First-principles data

At the DFT-PBEsol level, Y/F co-substituted polar orthorhombic HfO<sub>2</sub>, Y at 12.5% of the cation sublattice and F at 6.25% of the anion sublattice (mechanically free, single SQS configuration Hf<sub>28</sub>Y<sub>4</sub>O<sub>60</sub>F<sub>4</sub>, uniform polarization flip, spacer layers turn polar and polar layers turn into spacers) (remark: not checked against measurements; another path to the same state is lower) shows a switching barrier E<sub>b</sub> of 111.0 meV per formula unit.
According to DFT-PBEsol, wurtzite-structure ZnO containing 8.33 at.% lithium and 8.33 at.% gallium relative to total cations (zero stress, one Zn<sub>40</sub>Li<sub>4</sub>Ga<sub>4</sub>O<sub>48</sub> SQS supercell, best unconstrained minimum-energy path found for switching 48 f.u.) (remark: not checked against measurements) has a switching barrier E<sub>b</sub> of 48.2 meV per formula unit.
At the DFT-PBEsol level, wurtzite AlN with Er on 41.7% of the cation sites (stress-free, one quasi-random Al28Er20N48 cell, uniform polarization reversal through the layered hexagonal structure) (remark: not checked against measurements) shows a switching barrier E<sub>b</sub> of 122.8 meV per formula unit, a ΔE(reversed − initial), same dopant site occupancy of -7.4 meV per formula unit and a spontaneous polarization P<sub>s</sub> (half the switched charge along c) of 99.9 μC/cm2.
At the HSE06 on r2SCAN+rVV10 geometries level, wurtzite ZnO alloyed with Be at 50% of the cation sites (zero stress, one Zn<sub>24</sub>Be<sub>24</sub>O<sub>48</sub> SQS supercell, best unconstrained minimum-energy path found for switching 48 f.u.) (remark: not checked against measurements) shows a switching barrier E<sub>b</sub> of 24.5 meV per formula unit.
At the HSE06 on r2SCAN+rVV10 geometries level, wurtzite-structure AlN containing 16.7 at.% magnesium and 8.33 at.% tantalum relative to total cations (film orientation (0001), biaxial strain -3%, one Al<sub>36</sub>Mg<sub>8</sub>Ta<sub>4</sub>N<sub>48</sub> SQS, switching path: uniform, via layered hexagonal) (remark: not checked against measurements) shows a switching barrier E<sub>b</sub> of 561.4 meV per formula unit.
At the DFT (LDA) level, wurtzite GaN alloyed with La at 8.33% of the cation sites ((0001) film, in-plane biaxial strain -1%, a single quasi-random Ga<sub>44</sub>La<sub>4</sub>N<sub>48</sub> configuration, best (lowest) unconstrained path found for reversing P in 48 f.u.) (remark: not checked against measurements) shows a switching barrier E<sub>b</sub> of 89.1 meV per formula unit.
At the HSE06 on r2SCAN+rVV10 geometries level, La-substituted polar orthorhombic Hf<sub>0.5</sub>Zr<sub>0.5</sub>O<sub>2</sub> with La on 6.25% of cation sites and 1.56% of the O sites vacant to compensate it ((001) film, in-plane biaxial strain +2%, a single quasi-random Hf<sub>15</sub>Zr<sub>15</sub>La<sub>2</sub>O<sub>63</sub> configuration, best (lowest) unconstrained path found for reversing P in 32 f.u.) (remark: not checked against measurements) shows a switching barrier E<sub>b</sub> of 36.0 meV per formula unit.
At the DFT-r2SCAN level, charge-compensated W-doped polar orthorhombic HfO<sub>2</sub> (Pca2_1) with W on 6.25% and vacancies on 3.12% of the cation sites (zero pressure, single Hf<sub>29</sub>W<sub>2</sub>O<sub>64</sub> SQS realization, uniform (no nucleation or domain walls) switching via Pbcm with through-plane O displacement past the cations) (remark: not checked against measurements) shows a switching barrier E<sub>b</sub> of 168.0 meV per formula unit, a ΔE(reversed − initial), same dopant site occupancy of 2.5 meV per formula unit and a spontaneous polarization P<sub>s</sub> (half the switched charge along c) of 70.3 μC/cm2.
According to DFT-r2SCAN, ZrO<sub>2</sub> (polar orthorhombic, No. 29) doped with Y and Nb on 12.5% and 12.5% of the cation sites respectively (unstressed, one Zr<sub>24</sub>Y<sub>4</sub>Nb<sub>4</sub>O<sub>64</sub> SQS, uniform polarization inversion, polar → tetragonal → reversed polar) (remark: not checked against measurements) has a switching barrier E<sub>b</sub> of 21.2 meV per formula unit, a ΔE(reversed − initial), same dopant site occupancy of -2.3 meV per formula unit and a spontaneous polarization P<sub>s</sub> (half the switched charge along c) of 49.4 μC/cm2.
According to DFT-r2SCAN, Ta/N co-substituted polar orthorhombic Hf<sub>0.5</sub>Zr<sub>0.5</sub>O<sub>2</sub>, Ta at 6.25% of the cation sublattice and N at 3.12% of the anion sublattice (zero stress, one Hf<sub>15</sub>Zr<sub>15</sub>Ta<sub>2</sub>O<sub>62</sub>N<sub>2</sub> SQS supercell, best unconstrained minimum-energy path found for switching 32 f.u.) (remark: not checked against measurements) has a switching barrier E<sub>b</sub> of 54.6 meV per formula unit.
At the DFT-r2SCAN level, polar orthorhombic (Pca21) HfO2 with Gd on 3.12% of the cation sites and F on 1.56% of the anion sites (stress-free, one quasi-random Hf31GdO63F cell, uniform polarization reversal with the polar and spacer layers swapping roles) (remark: not checked against measurements; another path to the same state is lower) shows a switching barrier E<sub>b</sub> of 68.3 meV per formula unit.
According to DFT-r2SCAN, ZrO<sub>2</sub>:Ge (Pca2₁, Ge on 6.25% of cation sites) ((001) thin film, in-plane biaxial strain -1%, one Zr<sub>30</sub>Ge<sub>2</sub>O<sub>64</sub> quasirandom supercell, homogeneous ferroelectric switching with the path passing through the tetragonal polymorph) (remark: not checked against measurements) has a switching barrier E<sub>b</sub> of 23.2 meV per formula unit, a ΔE(reversed − initial), same dopant site occupancy of 10.7 meV per formula unit and a spontaneous polarization P<sub>s</sub> (half the switched charge along c) of 45.0 μC/cm2.
According to r2SCAN+rVV10, wurtzite-structure AlN containing 8.33 at.% zinc and 8.33 at.% zirconium relative to total cations (zero external stress, single Al<sub>40</sub>Zn<sub>4</sub>Zr<sub>4</sub>N<sub>48</sub> SQS cell, concerted ferroelectric switching via layered hexagonal geometry) (remark: not checked against measurements) has a switching barrier E<sub>b</sub> of 189.9 meV per formula unit, a ΔE(reversed − initial), same dopant site occupancy of 0.9 meV per formula unit and a spontaneous polarization P<sub>s</sub> (half the switched charge along c) of 125.0 μC/cm2.
At the DFT (LDA) level, Ca-substituted polar orthorhombic ZrO<sub>2</sub> with Ca on 3.12% of cation sites and 1.56% of the O sites vacant to compensate it ((111) film, in-plane biaxial strain +1%, a single quasi-random Zr<sub>31</sub>CaO<sub>63</sub> configuration, best (lowest) unconstrained path found for reversing P in 32 f.u.) (remark: not checked against measurements) shows a switching barrier E<sub>b</sub> of 16.3 meV per formula unit.
According to HSE06 on r2SCAN+rVV10 geometries, wurtzite-structure AlN containing 8.33 at.% zinc and 8.33 at.% hafnium relative to total cations (zero external stress, single Al<sub>40</sub>Zn<sub>4</sub>Hf<sub>4</sub>N<sub>48</sub> SQS cell, concerted ferroelectric switching via layered hexagonal geometry) (remark: not checked against measurements) has a switching barrier E<sub>b</sub> of 183.7 meV per formula unit.
According to DFT-r2SCAN, wurtzite GaN alloyed with Y at 16.7% of the cation sites (zero external stress, single Ga<sub>40</sub>Y<sub>8</sub>N<sub>48</sub> SQS cell, concerted ferroelectric switching via layered hexagonal geometry) (remark: not checked against measurements) has a switching barrier E<sub>b</sub> of 365.0 meV per formula unit and a ΔE(reversed − initial), same dopant site occupancy of 2.7 meV per formula unit.